DFT results

| crystal | space group | functional | shear modulus of elasticity [GPa] | E-modulus [GPa] | Poisson coefficient | theoretical density [g cm⁻³] | bulk modulus of elasticity [GPa] | Ranganathan–Ostoja-Starzewski anisotropy index |
|---|---|---|---|---|---|---|---|---|
| Hf3MoMn8 | P1, No. 1 | DFT-r2SCAN | 91.1 | 205 | 0.12 | 9.73 | 90.6 | 0.04 |
| Sc2ZrZn5 | I4/mmm, No. 139 | DFT-r2SCAN | 38.7 | 102 | 0.32 | 6.17 | 93.0 | 1.8 |
| Mg2Co12P7 | P-6 | DFT-r2SCAN | 92.0 | 240 | 0.30 | 6.85 | 202 | 0.15 |
| La2PdAuZn4 | Amm2 | DFT-r2SCAN | 25.5 | 69.3 | 0.36 | 8.67 | 79.0 | 1.5 |
| MgHg4Se5 | I-4m2, No. 119 | r²SCAN+rVV10 | 13.1 | 36.2 | 0.38 | 7.15 | 50.3 | 1.7 |
| C16H30CrO4P2 | P-1 | r²SCAN+rVV10 | 5.8 | 15.0 | 0.28 | 1.42 | 10.7 | 1.9 |
| LiNb3O8 | C2/c | DFT-r2SCAN | 58.9 | 149 | 0.27 | 4.98 | 105 | 0.27 |
| LaPtAl3 | I4mm, No. 107 | DFT-r2SCAN | 49.2 | 126 | 0.29 | 6.75 | 97.7 | 0.10 |
| Ba5Al5Sn | P-6m2 | DFT-r2SCAN | 20.0 | 49.5 | 0.24 | 4.36 | 31.6 | 0.07 |
| Sr3Pd2Ga4 | C2/m, No. 12 | DFT-r2SCAN | 20.2 | 53.4 | 0.32 | 5.61 | 43.6 | 1.3 |
| fergusonite-type EuTaO4 | - | DFT-r2SCAN | 70.9 | 184 | 0.29 | 8.64 | 147 | 0.27 |
| AgCu2MgO2(SeO4)2 | P1, No. 1 | DFT-r2SCAN | 20.2 | 53.7 | 0.33 | 4.49 | 43.2 | 2.4 |
| Y2Zn17 | P6_3/mmc, No. 194 | DFT-r2SCAN | 62.1 | 153 | 0.23 | 7.29 | 95.2 | 0.03 |
| IrSbP | P21/c | DFT-r2SCAN | 110 | 270 | 0.23 | 10.2 | 164 | 0.40 |
| PrCo3Ga2 | P6/mmm, No. 191 | DFT-r2SCAN | 46.5 | 123 | 0.33 | 8.16 | 118 | 0.03 |
| TaZnAl | Imma, No. 74 | DFT-r2SCAN | 128 | 306 | 0.20 | 10.1 | 168 | 0.02 |